crystal; symmetry; system; theory; remark; result
YAG (Y3Al5O12); -; Ge atom occupying an Y lattice site (Ge_Y); HSE; "the host's gap may be too narrow; this method missed its lab check"; "transition level (1-/1+) above E_v 3.24 eV; transition level (1-/1+) below E_c 3.05 eV"
Si; -; substitutional Pb (Pb_Si), zero net charge; HSE; -; direction-independent on-site spring constant k of lead 12.0 eV/Å²
non-crystalline InGaZnO4; -; "O atom (bonded to 1 Ga and 3 Zn; 2.90 Å from the defect) at an O vacancy holding one H (charge -1; as H on metal; the missing O was bonded to 3 In and 1 Zn; nearest metals Zn at 1.7 Å, In at 2.0 Å, In at 2.3 Å, In at 2.3 Å and Zn at 3.0 Å)"; LAK on r²SCAN geometries; "such values missed their lab check; a learned potential made the glass; it may ionize in a larger cell; metals trap two of the electrons, and in HSE06 such forms are almost never as stable as charge +1"; ¹⁷O NMR quadrupolar coupling parameter C_Q 2.14 MHz
amorphous HfO2 with 6.7 OH/nm²; -; "reaction [C4H9S]* + Ru(tmm)(CO)3 → [C4H9S]Ru(tmm)(CO)2* + CO (Ru(tmm)(CO)3 = tricarbonyl(trimethylenemethane)ruthenium) at a full inhibitor layer of butanethiol (bound by BuSH + OH* → C4H9S* + H2O; 3.3 per nm²), surface cell area 1.19 nm², p = 10 Pa"; transition-state theory on HSE06-D3(BJ)//r²SCAN+rVV10; "not checked against measurements; an unconfirmed saddle; one patch of a glass that a learned potential made; with estimated vibrations"; "log10 of the net turnover frequency in s⁻¹ at 150 °C, neglecting competing reactions -13.0; log10 of the net turnover frequency in s⁻¹ at 250 °C, neglecting competing reactions -10.5; log10 of the net turnover frequency in s⁻¹ at 350 °C, neglecting competing reactions -8.8"
reaction CO* → C* + O* on Si-terminated tetragonal MoSi2(112); -; -; r²SCAN+rVV10//rev-vdW-DF2; "not checked against measurements; the surface itself rearranges"; reaction energy at infinite separation of the adsorbed species -0.75 eV
hydroxylated α-cristobalite SiO2(101) (single silanols, 4.9 OH/nm²); -; "surface O atom (bonded to Si, and to Ge of the adsorbate; 0.1 Å below the adsorbate-free surface's top heavy atom) beside the adsorbed product of the step Ge-O-H* + Hf(NMe2)4 → Ge-O-Hf(NMe2)3* + HNMe2 (earlier: GeCl4 binds at O-H and loses Cl as HCl, then H2O replaces the grafted group's Cl with OH, releasing HCl (three times)), coverage 0.61 × 10¹⁴ cm⁻²"; HSE06 ΔSCF on r²SCAN+rVV10 geometries; "its lab check passed, but had no case like this; the product may have lower forms"; "O 1s BE (vs. E_vac of the adsorbate-free surface, one-point calibration to experiment) 537.36 eV; O 1s CLS relative to the substrate component -0.59 eV"
zinc-blende GaSb; F-43m; interstitial Si, with the pure elements as reservoirs; HSE; "an unsure finite-size correction; a lower state may be missing; not checked against measurements"; "formation energy (E_F = E_g/2) 3.52 eV; defect charge state q (E_F at midgap) 2 e; formation energy at the VBM for charge state +2 2.64 eV; formation energy at the VBM for charge state +1 3.23 eV; formation energy at the VBM for charge state 0 3.87 eV"
amorphous Rh20Si80; -; melt-quenched; r²SCAN on PBEsol geometries; a learned potential made the glass; D(E_F) 0.27 states/(eV atom)
slab model of the orthorhombic Pca21 Hf0.5Zr0.5O2 (011) surface (free-standing, 6 cation layers); -; polarization along the c axis, alternating Hf/Zr layers, OH⁻ added to the positive side and H⁺ to the negative side, 1 of each per 37 Å² surface cell; r²SCAN+rVV10; not checked against measurements; "average bond length in cation layer 1 from the positive polar surface 2.085 angstrom; average bond length in cation layer 2 from the positive polar surface 2.133 angstrom; average bond length in cation layer 3 from the positive polar surface 2.142 angstrom; average bond length in cation layer 4 from the positive polar surface 2.139 angstrom; average bond length in cation layer 5 from the positive polar surface 2.148 angstrom; average bond length in cation layer 6 from the positive polar surface 2.087 angstrom"
GeSi3; P-4m2; Co on Ge's site, an ordered alloy; r²SCAN; this charge state isn't settled; "d_NN(Co–Si) at q = -1 2.23 angstrom; distance of the Co atom from the lattice site, charge -1 0.02 angstrom"
planar-constrained hexagonal h-ZnO with 33.3% of the cations replaced by Ca; -; σ = 0, single SQS configuration, Zn32Ca16O48; r²SCAN+rVV10; not checked against measurements; E − E_wz 51.4 meV per formula unit
reaction cyclo[CH(SiCl3)CHCHCHCH]* → cyclo[CH(SiCl2)CHCHCHCH]* + Cl* on Ni/Si-terminated NiSi(010) (axes b < a < c); -; -; rev-vdW-DF2; not checked against measurements; reaction energy at infinite separation of the adsorbed species -0.99 eV